Simulation summary

[WC] BaNiGe, (001) film, about 8 Å thick (on the ordered crystal's own axes), with Si for the outermost Ge: electronic density of states near the Fermi level (within about 0.2 eV) = 0.785 states/eV per atom
[HSE12] (11-20) Ta2V2CN3 surface (P3m1), film 7.8 angstroms in thickness: electronic density of states near the Fermi level (within about 0.2 eV) = 0.197 states/eV per atom
[r2SCAN+SOC] iridium palladium silicide (IrPdSi2) (P21/m), (001) surface plane, film 12.1 angstroms in thickness: electronic density of states near the Fermi level (within about 0.2 eV) = 0.297 states/eV per atom
[r2SCAN meta-GGA] hafnium niobium titanium carbide (Hf2Nb3TiC6) (C2/m), (100) surface plane, film 14.3 angstroms in thickness (remark: doubtful): electronic density of states near the Fermi level (within about 0.2 eV) = 0.340 states/eV per atom
[BEEF-vdW] zirconium titanium carbide (ZrTi2C3) (I4/mmm), (110) surface plane, film 4.4 angstroms in thickness: electronic density of states near the Fermi level (within about 0.2 eV) = 0.217 states/eV per atom
[SOGGA] W5Ir4Ni intermetallic (P4/mmm), (110) surface plane, film 7.7 angstroms in thickness: electronic density of states near the Fermi level (within about 0.2 eV) = 0.856 states/eV per atom
[HISS] Co3Pt2Ni4 (C2/m), (100) surface, 11.4 Å film (remark: doubtful: the cells may be in different spin or electronic states, so their differences needn't come from the stated change): electronic density of states near the Fermi level (within about 0.2 eV) = 0.221 states/eV per atom, electron spin polarization in an energy window around E_F = -10.48 %, max. atomic spin moment m_s = 2.477 μ_B
[WC] DyAl intermetallic, (110) surface slab, ≈10 Å thick, Dy → Lu substitution at the outermost Dy sites: electronic density of states near the Fermi level (within about 0.2 eV) = 4.469 states/eV per atom, electron spin polarization in an energy window around E_F = -89.81 %, max. atomic spin moment m_s = 4.729 μ_B
[r2SCAN+SOC] β-Nb2C (P-31m): electronic density of states near the Fermi level (within about 0.2 eV) = 0.416 states/eV per atom
[HSE06 hybrid DFT] NbGe2 (P6422), (0001) surface, 11.3 Å film: electronic density of states near the Fermi level (within about 0.2 eV) = 0.557 states/eV per atom
[DFT (PBEsol)] TiMn2Ga3 intermetallic (Cmmm): electronic density of states near the Fermi level (within about 0.2 eV) = 0.639 states/eV per atom, electron spin polarization in an energy window around E_F = 3.53 %, arithmetic mean of the Voigt and Reuss shear moduli = 64.60 GPa, Hill-averaged Young's modulus = 164.6 GPa, max. atomic spin moment m_s = 2.646 μ_B, Voigt-Reuss-Hill Poisson ratio ν_VRH = 0.274
[DFT-LDA] Zr3Pt2AuAl3 intermetallic (P-62m), (10-10) surface plane, film 11.8 angstroms in thickness: electronic density of states near the Fermi level (within about 0.2 eV) = 0.627 states/eV per atom